Computed values

When NbRu2Zn (P4/mmm) is calculated with r2SCAN, the ratio of absorption cross-section to particle volume for a small sphere suspended in water at wavelengths of 400 to 700 nm is 5.9 μm²/μm³ and the ratio of absorption cross-section to particle volume for a small sphere suspended in water at wavelengths of 700 to 1350 nm is 4.4 μm²/μm³.
When MgPd6Sb2 (P-62m) is calculated with r2SCAN, the ratio of absorption cross-section to particle volume for a small sphere suspended in water at wavelengths of 400 to 700 nm is 21 μm²/μm³ and the ratio of absorption cross-section to particle volume for a small sphere suspended in water at wavelengths of 700 to 1350 nm is 4.5 μm²/μm³.
When MnPdRhSc (F-43m) is calculated with r2SCAN, the ratio of absorption cross-section to particle volume for a small sphere suspended in water at wavelengths of 400 to 700 nm is 19 μm²/μm³ and the ratio of absorption cross-section to particle volume for a small sphere suspended in water at wavelengths of 700 to 1350 nm is 6.2 μm²/μm³.
We ran r2SCAN on Ca8MgRh2 (C2/m) and found that its ratio of absorption cross-section to particle volume for a small sphere suspended in water at wavelengths of 400 to 700 nm is 39 μm²/μm³ and its ratio of absorption cross-section to particle volume for a small sphere suspended in water at wavelengths of 700 to 1350 nm is 7.2 μm²/μm³.
We ran r2SCAN on Au5MgSc4 (P4/mmm) and found that its ratio of absorption cross-section to particle volume for a small sphere suspended in water at wavelengths of 400 to 700 nm is 28 μm²/μm³ and its ratio of absorption cross-section to particle volume for a small sphere suspended in water at wavelengths of 700 to 1350 nm is 6.6 μm²/μm³.
When Au3BiMg4 (R-3m) is calculated with r2SCAN, the ratio of absorption cross-section to particle volume for a small sphere suspended in water at wavelengths of 400 to 700 nm is 16 μm²/μm³ and the ratio of absorption cross-section to particle volume for a small sphere suspended in water at wavelengths of 700 to 1350 nm is 2.7 μm²/μm³.
When GeMgRu (I4mm) is calculated with r2SCAN, the ratio of absorption cross-section to particle volume for a small sphere suspended in water at wavelengths of 400 to 700 nm is 8.6 μm²/μm³ and the ratio of absorption cross-section to particle volume for a small sphere suspended in water at wavelengths of 700 to 1350 nm is 1.8 μm²/μm³.
When AuGa4Pd2 (C2/m) is calculated with r2SCAN, the ratio of absorption cross-section to particle volume for a small sphere suspended in water at wavelengths of 400 to 700 nm is 17 μm²/μm³ and the ratio of absorption cross-section to particle volume for a small sphere suspended in water at wavelengths of 700 to 1350 nm is 4.6 μm²/μm³.
When KAu5 (P6/mmm) is calculated with r2SCAN, the ratio of absorption cross-section to particle volume for a small sphere suspended in water at wavelengths of 400 to 700 nm is 21 μm²/μm³ and the ratio of absorption cross-section to particle volume for a small sphere suspended in water at wavelengths of 700 to 1350 nm is 11 μm²/μm³.
When C2Cr4GeZn (P-6m2) is calculated with r2SCAN, the ratio of absorption cross-section to particle volume for a small sphere suspended in water at wavelengths of 400 to 700 nm is 15 μm²/μm³ and the ratio of absorption cross-section to particle volume for a small sphere suspended in water at wavelengths of 700 to 1350 nm is 4.1 μm²/μm³.
We ran r2SCAN on GePSe2Y4 (P2/m) and found that its ratio of absorption cross-section to particle volume for a small sphere suspended in water at wavelengths of 400 to 700 nm is 13 μm²/μm³ and its ratio of absorption cross-section to particle volume for a small sphere suspended in water at wavelengths of 700 to 1350 nm is 11 μm²/μm³.
When Co2PdZr3 (P4/mmm) is calculated with r2SCAN, the ratio of absorption cross-section to particle volume for a small sphere suspended in water at wavelengths of 400 to 700 nm is 15 μm²/μm³ and the ratio of absorption cross-section to particle volume for a small sphere suspended in water at wavelengths of 700 to 1350 nm is 6.5 μm²/μm³.
When ordered Sr0.75Ca0.25Au (Im-3m) is calculated with r2SCAN, the ratio of absorption cross-section to particle volume for a small sphere suspended in water at wavelengths of 400 to 700 nm is 36 μm²/μm³ and the ratio of absorption cross-section to particle volume for a small sphere suspended in water at wavelengths of 700 to 1350 nm is 8.6 μm²/μm³.
When AlSi4Sr2Zn3 (P-4m2) is calculated with r2SCAN, the ratio of absorption cross-section to particle volume for a small sphere suspended in water at wavelengths of 400 to 700 nm is 10 μm²/μm³ and the ratio of absorption cross-section to particle volume for a small sphere suspended in water at wavelengths of 700 to 1350 nm is 5.8 μm²/μm³.
When BaNbS3 (Pm-3m) is calculated with r2SCAN, the ratio of absorption cross-section to particle volume for a small sphere suspended in water at wavelengths of 400 to 700 nm is 9.6 μm²/μm³ and the ratio of absorption cross-section to particle volume for a small sphere suspended in water at wavelengths of 700 to 1350 nm is 17 μm²/μm³.
When GeInIr (Pnma) is calculated with r2SCAN, the ratio of absorption cross-section to particle volume for a small sphere suspended in water at wavelengths of 400 to 700 nm is 15 μm²/μm³ and the ratio of absorption cross-section to particle volume for a small sphere suspended in water at wavelengths of 700 to 1350 nm is 6.4 μm²/μm³.
When Au4Ga3Sn (Pmm2) is calculated with r2SCAN, the ratio of absorption cross-section to particle volume for a small sphere suspended in water at wavelengths of 400 to 700 nm is 8.5 μm²/μm³ and the ratio of absorption cross-section to particle volume for a small sphere suspended in water at wavelengths of 700 to 1350 nm is 2.2 μm²/μm³.
We ran r2SCAN on LaPtSn2 (Cmcm) and found that its ratio of absorption cross-section to particle volume for a small sphere suspended in water at wavelengths of 400 to 700 nm is 13 μm²/μm³ and its ratio of absorption cross-section to particle volume for a small sphere suspended in water at wavelengths of 700 to 1350 nm is 5.8 μm²/μm³.
We ran r2SCAN on Ir2Si2Zr (I4/mmm) and found that its ratio of absorption cross-section to particle volume for a small sphere suspended in water at wavelengths of 400 to 700 nm is 17 μm²/μm³ and its ratio of absorption cross-section to particle volume for a small sphere suspended in water at wavelengths of 700 to 1350 nm is 5.4 μm²/μm³.
When B4Nb2Zr (Immm) is calculated with r2SCAN, the ratio of absorption cross-section to particle volume for a small sphere suspended in water at wavelengths of 400 to 700 nm is 13 μm²/μm³ and the ratio of absorption cross-section to particle volume for a small sphere suspended in water at wavelengths of 700 to 1350 nm is 4.8 μm²/μm³.
When Ge2Sc3 (R-3) is calculated with r2SCAN, the ratio of absorption cross-section to particle volume for a small sphere suspended in water at wavelengths of 400 to 700 nm is 17 μm²/μm³ and the ratio of absorption cross-section to particle volume for a small sphere suspended in water at wavelengths of 700 to 1350 nm is 5.1 μm²/μm³.
We ran r2SCAN+rVV10 on AuSbTe (P3m1) and found that its ratio of absorption cross-section to particle volume for a small sphere suspended in water at wavelengths of 400 to 700 nm is 7.4 μm²/μm³ and its ratio of absorption cross-section to particle volume for a small sphere suspended in water at wavelengths of 700 to 1350 nm is 1.7 μm²/μm³.
We ran r2SCAN on B2CSc (Pbam) and found that its ratio of absorption cross-section to particle volume for a small sphere suspended in water at wavelengths of 400 to 700 nm is 20 μm²/μm³ and its ratio of absorption cross-section to particle volume for a small sphere suspended in water at wavelengths of 700 to 1350 nm is 9.2 μm²/μm³.
We ran r2SCAN on Rh3W (P6_3/mmc) and found that its ratio of absorption cross-section to particle volume for a small sphere suspended in water at wavelengths of 400 to 700 nm is 5.2 μm²/μm³ and its ratio of absorption cross-section to particle volume for a small sphere suspended in water at wavelengths of 700 to 1350 nm is 2.6 μm²/μm³.